Computed values

PBEsol run on SrLa4Ti4O15 (space group P-3c1) finished: crystallographic density D_x = 6.20 g/cc
r2SCAN run on Sm3CuGeS7 (space group P63) finished: static relative permittivity = 15.3
HSE06 run on K2TeF6 (space group P-3) finished: computed band gap = 4.61 eV
HSE06 run on Cu2BeSiSe4 (space group I-4) finished: computed minimum direct band gap = 2.37 eV
r²SCAN+rVV10, for the best-conducting or the mean polarisation run on Y2ThSbO4 (space group P4/mmm) finished: ħω_p of the lowest plasmon (most conductive polarisation or polarisation average) = 2.00 eV
r2SCAN run on phase III KNO3 (remark: without LO-TO splitting) finished: highest optical phonon frequency at Γ = 1372 1/cm
r2SCAN run on Zr6Ti4Sb7 (space group P-31m) finished: ΔE_f = -0.72 eV/atom
HSE06 run on AgSc2O4H (space group R-3m) finished: computed minimum direct band gap = 4.48 eV
r²SCAN+rVV10 run on ZnGaON (space group Pmn2_1) finished: crystallographic density D_x = 5.96 g/cc, energy relative to competing phases = -4 meV/atom, atomisation energy per atom = 4.28 eV/atom
r2SCAN run on LuCuSn (space group F-43m) finished: volume per atom = 21.4 Å3/atom
r2SCAN run on BaB2C5 (space group C2) finished: ΔE_f = -0.27 eV/atom
harmonic phonons (r²SCAN+U, with PBEsol+U's Born charges) run on LiCo2AlO4 (space group Pmn2_1) finished: one-dimensional root-mean-square displacement of lithium at 0 K from r2SCAN+U = 0.0801 angstrom, r2SCAN+U mean force constant of Li = 71 N/m
HSE06 run on MgZnO2 (space group R-3m) finished: computed band gap = 4.46 eV [experimental value: Mg0.5Zn0.5O (alloy): band gap = 4.5 eV (film, metastable solid solution)]
r2SCAN run on Na4Sn4(C2O4)3F6 (space group P-1) finished: crystallographic density D_x = 3.55 g/cc, energy relative to competing phases = 114 meV/atom, atomisation energy per atom = 4.99 eV/atom
r2SCAN run on MgAg6Sn (space group P-6m2) finished: mean imaginary relative permittivity ε″ due to interband transitions in the 800–2500 nm range = 42.2, mean absorption cross section per unit volume of a small sphere in water at wavelengths from 700 to 1350 nm = 2.3 μm² per μm³, mean absorption cross section per unit volume of a small sphere in water at wavelengths from 400 to 700 nm = 20.9 μm² per μm³
r2SCAN run on K4CaZnTe4 (space group I222) finished: computed Kane energy at the minimum direct band gap = 4.77 eV